The Ge–N complex (Ge$_{Al}$–N$_{i}$) in aluminum nitride AlN (net charge 0 e) was studied in DFT (r2SCAN), where its Bader charge on a single N atom at 0.9 Å from the defect centre equals -1.41 e, its Bader charge on a single N atom at 2.0 Å from the defect centre equals -2.13 e, its Bader charge on a single N atom at 2.1 Å from the defect centre equals -1.58 e, its average Bader charge of 2 N atoms 2.3 Å from the defect center equals -2.14 e, its Bader charge on a single Al atom at 2.4 Å from the defect centre equals 2.44 e and its average Bader charge of 2 Al atoms 2.7 Å from the defect center equals 2.43 e.
The reaction Ru(dmpd)2 → C14H21Ru* + H* (by C-H scission; Ru(dmpd)2 = bis(2,4-dimethylpentadienyl)ruthenium) at a full inhibitor layer of (dimethylamino)trimethylsilane (bound by SiMe3(NMe2) → SiC5H14N* + ½ H2; 1.9 per nm²) on bare ruthenium(0001) (cell footprint 1.57 nm²) was studied in r²SCAN+rVV10 (remark: an unconfirmed saddle; the inhibitors move aside, over an unknown barrier), where its reacting C-H distance at the transition state equals 1.49 Å, its reacting H-Ru distance at the transition state equals 1.66 Å and its reacting C-Ru distance at the transition state equals 2.19 Å.
Within r²SCAN+rVV10, the P21/c monoclinic phase of ZrO$_{2}$ with Mg dopants at 3.12% of cation sites and charge-neutralizing O vacancies at 1.56% of sites (epitaxially strained to the (001) plane of the polar phase at +2% biaxial strain, in its own lowest-energy orientation, single Zr$_{31}$MgO$_{63}$ SQS) is found to have an average Bader charge of Mg of 1.77 e, an average Bader charge of Zr of 2.68 e and an average Bader charge of O of -1.35 e.
a regular Si-Si bond near the interface of nitrided SiO2 on Si(001) (1.2 Å into the Si from interface 1, total charge 0, reaction: Si-Si + H2O → Si-OH + H-Si) was studied in r²SCAN+rVV10 + transition-state theory with a kT/h prefactor (remark: one path at one site in one model; not checked against measurements), where its log10 of the ZPE-corrected forward rate constant in s⁻¹ at 125 °C equals -10.3, its log10 of the ZPE-corrected forward rate constant in s⁻¹ at 400 °C equals -0.6, its decadic logarithm of the ZPVE-corrected rate constant of the reverse reaction in s⁻¹ at 125 °C equals -4.5 and its decadic logarithm of the ZPVE-corrected rate constant of the reverse reaction in s⁻¹ at 400 °C equals 2.8.
An In atom (neighbours O at 2.04, 2.06, 2.07 and 2.09 Å; nearest metal In at 3.04 Å; 2.32 Å from the defect) at an O vacancy (charge +1; the missing O was bonded to 2 In and 1 Ga; nearest metals Ga at 1.8 Å, In at 2.3 Å, In at 2.6 Å, Zn at 2.7 Å and Ga at 3.1 Å) in InGaZnO$_{4}$ (amorphous, low density, 4.75 g/cm³) was studied in LAK on r²SCAN geometries (remark: a learned potential made the glass; this form is never the stable one in HSE06), where its atomic s spin population ρ$_{s}$ in the PAW sphere equals 0.006 electrons, its n$_{p}$↑ − n$_{p}$↓ within the atomic PAW sphere equals 0.005 electrons and its l = 2 spin population in the atom's PAW augmentation sphere equals 0.006 electrons.
Ge on Al's site next to a vacancy of Al in alpha-Al2O3 (space group R-3c) (charge 0, spin 1, about C1 symmetry) was studied in DD-PBE0 on HSE06 geometries (remark: the ground state is unsure), where its summed spin population Σρ(Al) equals -0.03 electrons, its summed spin population Σρ(Ge) equals 0.00 electrons and its summed spin population Σρ(O) equals 2.03 electrons.
titanium-doped o-HfO$_{2}$ (Pbcn), dopant content 6.25% of cation sites (epitaxially strained to the (111) plane of the polar phase at +1% biaxial strain, in its own lowest-energy orientation, single Hf$_{30}$Ti$_{2}$O$_{64}$ SQS) was studied in r²SCAN+rVV10 (remark: not checked against measurements), where its pseudocubic short-axis length equals 4.965 Å, its intermediate pseudocubic lattice constant equals 5.135 Å and its longest pseudocubic axis equals 5.492 Å.
the gas-phase dissociation CF3SO3H⁺ → CF3SO2 + OH⁺ (parent molecule: trifluoromethanesulfonic acid) was studied in ωB97M-V//ωB97X-D3(BJ) (remark: not checked against measurements), where its dissociation energy (T = 0 K) equals 5.26 eV.
A surface Si atom (bonded to 4 O; 2.1 Å below the surface's top heavy atom; one of 2 alike) of amorphous SiO2 with 4.1 F per nm² was studied in r²SCAN on r²SCAN+rVV10 geometries (remark: one small patch, and a learned potential made the glass; the surface is metastable, as it has a lower form), where its ground-state partial charge on Si from Bader analysis equals 3.23 e and its final-state partial charge on Si from Bader analysis, including the charge of the core hole equals 3.51 e.
Within RPBE//r²SCAN+rVV10, the reaction H* + H* → H2(g) (recombinative desorption) at an atom of a step's edge and the lower terrace's nearest (C-H and Si-H) on stepped H-terminated 4H-SiC(0001) surface with bilayer-high steps (cell cross-section 2.62 nm² parallel to the surface) (remark: not checked against measurements) is found to have an overall reaction energy, products separated of 3.33 eV, a reaction energy to the adsorbed products, before desorption of 3.35 eV and an E$_{des}$ (product) of -0.02 eV.
A substitutional Tl dopant (Tl$_{Si}$) in Si (net charge -1 e) was studied in PBEsol (partly with r²SCAN force constants) + T-matrix (remark: not checked against measurements), where its ν$_{res}$ for phonon scattering equals 1.6 THz.
Within optB88-vdW//rev-vdW-DF2, BCl$_{3}$ adsorbed on Mo(321) with an B precoverage of 23.4 nm⁻² (1.11 nm² of surface per periodic cell) (remark: the same calculation in rev-vdW-DF2 missed its lab check on clean surfaces; the surface itself rearranges; the layer rearranges into a lower form than its reference; an adsorbed state may be short-lived; the layer has a lower arrangement that the search missed) is found to have a chemisorption or physisorption energy (negative if bound) of -0.80 eV and a change in E$_{ads}$ with respect to the pristine surface (positive = less strongly bound) of 1.53 eV.
Within DFT (r2SCAN), an In atom (neighbours O at 2.06, 2.10, 2.10, 2.11 and 2.45 Å; nearest metal Ga at 3.01 Å; 2.39 Å from the defect) at an O vacancy (charge +2; the missing O was bonded to 3 In and 1 Ga; nearest metals In at 2.2 Å, In at 2.3 Å, In at 2.4 Å, Ga at 2.4 Å and In at 3.1 Å) in amorphous oxide with a metal composition of In:Ga:Zn = 4:1:1 (remark: not checked against measurements; a learned potential made the glass; without the cell's charged background, about 0.2 eV higher per unit of positive charge; with the core hole its sign may differ) is found to have an initial-state ΔBE(In 1s) vs. the In mean in the defect-free film of 0.65 eV and a change in the atom's initial-state In 1s binding energy on introducing the defect of 0.82 eV.
Within rev-vdW-DF2, decomposition of O$_{2}$* to 2 O* on Al-terminated RuAl(100) (remark: it probably has a faster way to split; the saddle is mainly another motion than the bond's breaking) is found to have a TS bond distance of the cleaving O–O bond of 1.50 Å, a magnitude of the TS imaginary frequency with the slab atoms held fixed of 30 cm⁻¹, a net charge on the adsorbate at the saddle point (Bader partitioning) of -1.66 e and a ΔZPE‡ (forward) of -0.01 eV.
Within PBE0-D3(BJ)/SMD//B3LYP-D4 with no outer waters, the aqueous conversion of [Fe(C6H5O7)(OH)(H2O)2]⁻ (octahedral, sextet, ligand bound by 1 alcohol O and 2 carboxyl O, protonated at carboxyl O) to [Fe(C6H5O7)(OH)(H2O)2]⁻ (octahedral, sextet, ligand bound by 1 alcohol OH and 2 carboxyl O, protonated at coordinated alcohol O) (ligand, in any protonation state: citrate) (remark: not checked against measurements) is found to have a Gibbs energy change under standard-state conditions at 25 °C of 3.7 kJ/mol.
Within r²SCAN-D4//ωB97X-D3(BJ), the reaction W(CO)(PH$_{3}$)(g) + e⁻ → W(PH$_{3}$)⁺(g) + CO(g) + 2e⁻ (remark: not checked against measurements) is found to have a thermodynamic threshold energy at 0 K of 8.27 eV.
an ethylcyclopentadienyl adlayer on the mixed Al/Co-terminated CoAl(110) surface (1.6 nm² of surface per periodic cell) was studied in r²SCAN+rVV10//rev-vdW-DF2 (remark: not checked against measurements; lies above a mixture of thinner and denser layers in rev-vdW-DF2; the slab's lower magnetic state isn't used), where its mean formation energy per adsorbate at 3.1 per nm², against CH$_{4}$(g) and H$_{2}$(g) equals 6.71 eV.
A Ti-for-Mo substitution (Ti$_{Mo}$) in 2H-MoSe$_{2}$ (chemical potentials referenced to the elemental phases) was studied in hybrid DFT (HSE06) (remark: a lower state may be missing; a hybrid suits this metal reservoir poorly; not checked against measurements), where its formation energy in the 0 charge state with the Fermi level at the valence band maximum equals -0.48 eV.
Within ωB97M-V//PBE0-D3(BJ), the gas-phase reaction Al(CH3CH(CH2)CH3)F2 → AlHF2 + CH3C(CH2)CH3 (remark: not checked against measurements) is found to have a heat of reaction, ΔH, at 298 K of 112.5 kJ/mol.
Within optB88-vdW//rev-vdW-DF2, the reaction Hf(NH)Cl* → Hf(HCl)N* on Hf/N-terminated HfN(100) (remark: the same calculation in rev-vdW-DF2 missed its lab check; the program warned about an electronic state; probably too high; no saddle, and the path may rise further; a reactant or product has no intact minimum) is found to have a peak energy of the proposed reaction pathway with respect to the adsorbed reactant of 3.29 eV.
The reaction Mo(CO)6 → Mo(CO)5* + CO at a full inhibitor layer of hexafluoroacetylacetone (enol) (bound by Hhfac + NH2* → C5HO2F6* + NH3; 1.7 per nm²) on amorphous Si$_{3}$N$_{4}$ surface with 4.3 NH$_{2}$ nm⁻² and 4.3 NH nm⁻² (cell footprint 1.16 nm²) was studied in r²SCAN+rVV10 (remark: not checked against measurements; its edge-sharing tetrahedra may be unusually reactive; one patch of a glass that a learned potential made; the slab has a lower form), where its E$_{TS}$ relative to the separated reactants equals 1.52 eV, its energy barrier with respect to the adsorbed state equals 2.05 eV, its change in transition-state energy on inhibition, inhibited minus uninhibited, most favourable site on each surface equals 0.98 eV, its reaction energy with the products still adsorbed, referenced to the separated reactants equals 1.35 eV and its ΔE, separated reactants → separated products equals 1.10 eV.
Within r²SCAN+rVV10 on rescaled r²SCAN geometries, an O interstitial defect (O$_{i}$) in Al (space group Fm$\bar{3}$m) (in equilibrium with H$_{2}$O and H$_{2}$ at 1 bar each, compound phases excluded) (remark: the same calculation in r2SCAN missed its lab check on heats of solution; beyond the dilute limit, so only a formal value) is found to have a log10 of the oxygen solubility (atoms per host atom) at 100 °C of 16.2, a log10 of the oxygen solubility (atoms per host atom) at 400 °C of 8.2 and a log10 of the oxygen solubility (atoms per host atom) at 800 °C of 4.6.
the gas-phase reaction Ir(MeCp)(chd) → Ir(chd) + MeCp (chd: 1,3-cyclohexadiene) was studied in a collision-limit estimate on ωB97M-V//PBE0-D3(BJ) (remark: not checked against measurements), where its log10 k$_{∞}$ (s⁻¹), upper bound, 200 °C equals -37.1, its log10 k$_{∞}$ (s⁻¹), upper bound, 300 °C equals -26.9 and its log10 k$_{∞}$ (s⁻¹), upper bound, 400 °C equals -19.8.
Within DFT (r2SCAN), the P21/c monoclinic phase of HfO$_{2}$ with Y dopants at 6.25% of cation sites and charge-neutralizing O vacancies at 1.56% of sites (epitaxially strained to the (001) plane of the polar phase at +2% biaxial strain, in its own lowest-energy orientation, single Hf$_{30}$Y$_{2}$O$_{63}$ SQS) (remark: not checked against measurements) is found to have an orientationally averaged static dielectric constant, clamped cell of 17.5, a static permittivity normal to the film at fixed strain, with its long axis in the film's plane and its twofold axis in the film's plane of 19.7, a mean optical dielectric constant of 4.47, a lowest principal static dielectric constant at constant strain of 14.9, a median principal value of the static relative permittivity tensor, constant strain of 17.9 and a largest eigenvalue of the static dielectric tensor at fixed strain of 19.8.
Within ωB97M-V without VV10//ωB97X-D3(BJ), gaseous SiFCl2 (name: dichlorofluorosilyl radical) (remark: not checked against measurements) is found to have an orientationally averaged static electronic polarizability of 8.19 Å³.
PH3 adsorbed on W(110), with half a layer of O in threefold hollows (2×1) (coverage 0.88 per nm², intact) was studied in vdW-DF2 (remark: at best metastable, as a reacted form is lower in r2SCAN+rVV10), where its min. d(P–W), adsorbate P to surface W equals 2.60 Å.
A Zn atom (bonded to 4 O; 3.90 Å from the defect) at an O vacancy holding one H (charge -1; as H on metal; the missing O was bonded to 1 Ga and 3 Zn; nearest metals Ga at 1.6 Å, Zn at 1.6 Å, Ga at 2.0 Å, Ga at 3.2 Å and Ga at 3.3 Å) in amorphous oxide with a metal composition of In:Ga:Zn = 1:3:2 was studied in DFT (r2SCAN) (remark: not checked against measurements; a learned potential made the glass; it may ionize in a larger cell; metals trap two of the electrons, and in HSE06 such forms are almost never as stable as charge +1; without the cell's charged background, about 0.2 eV higher per unit of positive charge; with the core hole its sign may differ), where its initial-state ΔBE(Zn 1s) vs. the Zn mean in the defect-free film equals -0.12 eV and its change in the atom's initial-state Zn 1s binding energy on introducing the defect equals 0.13 eV.
the fcc Cu(111)/TaN(111)/fcc Cu(111) junction with 7 atomic layers of Ta-terminated rock-salt TaN (layers given from bottom to top, coincidence supercell of 13:9:13 surface cells, strain ≤ 1.5%, close-packed directions rotated by 14° then 14° from one crystal to the next, both leads in the same orientation) was studied in DFT (r2SCAN) (remark: an idealized interface), where its areal Bader charge density of the bottom Cu equals -5.0 e/nm², its areal Bader charge density of the TaN equals 9.5 e/nm² and its net Bader charge per unit area of the upper Cu equals -4.5 e/nm².
Within ωB97M-V//ωB97X-D3(BJ), the gas-phase dissociative electron attachment e⁻ + Mo(NtBu)2H → Mo(NtBu)2⁻ + H (remark: not checked against measurements) is found to have a thermodynamic threshold energy at 0 K of 1.74 eV.
Within r²SCAN on r²SCAN+rVV10 geometries, the reaction Si-H + H2 → Si-H + H2 of one molecule with one Si-H bond in amorphous hydrogenated silicon carbonitride (a-SiCN:H) containing 39 at.% hydrogen (Si$_{36}$N$_{22}$C$_{28}$H$_{54}$ model) (single site chosen for low TS energy, bond length: 1.48 Å, attacked Si coordination: 1 H + 3 C, leaving H coordination: 1 Si) (remark: the same calculation in r2SCAN+rVV10 missed its lab check on reaction energies; the glass is a bond-switching model; an exchange, so it measures only a rearrangement of the glass) is found to have a reaction energy (relative to the gas-phase molecule and pristine glass, by-product in the gas phase, negative if exothermic) of 0.00 eV.
Within a mean-field microkinetic model on rev-vdW-DF2 (worse than guessing on published processes), the thermal ALD cycle CoH(PF$_{3}$)$_{4}$ → purge → SiH$_{3}$CH$_{3}$ → purge for CoSi on the Co/Si-terminated (100) surface of CoSi (doses: 10 Pa for 2 s then 100 Pa for 10 s, with 5 s purges) (remark: this model missed its lab check; growth from the precursor alone may be false; saturation is unsure, as dense layers rebuild the surface; no growth of CoSi, with solid C favoured; that may be false, as this functional puts deposition too far uphill) is found to have a net Co GPC at 400 °C of 0.00 atoms/nm² and a net Si GPC at 400 °C of 0.00 atoms/nm².
The La–vacancy complex (La$_{Hf}$–Vac$_{O}$) in monoclinic HfO$_{2}$ (space group P2$_{1}$/c) (3-fold Hf-coordinated O site, mean distance 2.08 Å, total magnetic moment 0 μB for q = -1 and 1 μB for q = -2) was studied in HISS (remark: such values missed their lab check), where its vertical excitation energy from the defect level to the CBM, initial charge state -2 equals 1.20 eV.